DFT results

CsCaSb (P4/nmm, No. 129); HSE06; theoretical band gap 2.4 eV
Sr2Cu6P5 (I4/mmm); r2SCAN; density 5.75 g/cm³; energy above competing phases 13 meV/atom; cohesive energy 3.91 eV/atom; states at Fermi level 0.19 per eV per atom
EuIr6B4 (P6/mmm, No. 191); r2SCAN; density 14.32 g/cm³; cohesive energy 6.78 eV/atom; states at Fermi level 0.64 per eV per atom
Li2SrSn (P6_3mc, No. 186); HSE06; net moment 0.0 μB/atom
Li2LuPd (F-43m); r2SCAN; energy of formation -0.3 eV/atom
TiFe4Al8 (I4/mmm); r2SCAN; energy of formation -0.3 eV/atom
Ni3MnFe2O8 (Cm); r2SCAN; theoretical band gap 0.3 eV
NaAuSe2 (P4/mbm, No. 127); HSEsol; energy of formation -0.5 eV/atom
BaPbO2 (Cc, No. 9); rev-vdW-DF2; energy of formation -2.0 eV/atom
Na2Sc2As2O (I4/mmm); r2SCAN+rVV10; energy of formation -1.7 eV/atom
V2WBr12 (P-31m, No. 162); r2SCAN+U+rVV10; theoretical least direct gap 1.05 eV
Cs2HgMnCl6 (Fm-3m, No. 225); r2SCAN; energy of formation -1.7 eV/atom
KFeVO4 (I-4, No. 82); PBE; largest atomic moment 3.12 μB; magnetisation 0.36 T; size of the spin polarisation at Fermi level 100 %; lead of parallel spins over the best other order 34 meV per magnetic atom
TiVO3 (R3c, No. 161); r2SCAN; largest atomic moment 1.76 μB; magnetisation 0.00 T; lead of parallel spins over the best other order -116 meV per magnetic atom
potassium uranate (I4/mmm, No. 139); r2SCAN+rVV10; energy of formation -2.9 eV/atom; vs measured: formation enthalpy = -1920.7 kJ/mol (298.15 K, solution calorimetry)
LaPtGe (I4_1md, No. 109); PBE; density 9.64 g/cm³; energy above competing phases -84 meV/atom; cohesive energy 5.59 eV/atom; states at Fermi level 0.61 per eV per atom
silver tetrabromomercurate (Cmmm, No. 65); PBEsol; theoretical band gap 0.5 eV
LuIrBe (P63/mmc); r2SCAN; energy of formation -0.7 eV/atom
YFeGa4 (Pmma, No. 51), NM calculation; r2SCAN; energy of formation -0.4 eV/atom
potassium tetraperoxovanadate (I-42m, No. 121), NM calculation; r2SCAN; energy of formation -1.4 eV/atom
CePt4Be4 (P4_2/nmc, No. 137); r2SCAN; volume 14 Å³/atom
CsVTe2 (C2/c, No. 15); HSE06; theoretical band gap 0.6 eV
Eu3As2O6 (R-3m, No. 166); r2SCAN; volume 15 Å³/atom
KNiO2 (C2/m, No. 12); r2SCAN+U+rVV10; net moment 0.0 μB/atom
CePtSi3 (I4mm); r2SCAN; energy of formation -0.8 eV/atom
KLu2F7 (Cmmm, No. 65); r2SCAN; volume 15 Å³/atom
sodium orthothiosilicate (P-43m, No. 215); HSE06; theoretical band gap 2.5 eV
MnCrTi2O6 (P1, No. 1); r2SCAN+U; volume 11 Å³/atom
Ca2HfTe4 (Cmmm, No. 65); r2SCAN+rVV10; volume 34 Å³/atom
FeSBr (Pmn2_1, No. 31); r2SCAN+rVV10; net moment 0.0 μB/atom
CoSi (Pnma); r2SCAN; density 6.29 g/cm³; cohesive energy 5.12 eV/atom; vs measured: CoSi (P213): density = 6.56 g/cm³ (300 K)
SrNb2O4 (Pmc2_1, No. 26); PBE; theoretical band gap 1.1 eV